Calculated properties

Ga2Al2AsSb3 (P-4m2) | MACE-MPA-0 (machine-learned potential) | min. optical phonon freq. at Γ (imag. as negative): 55.87 cm-1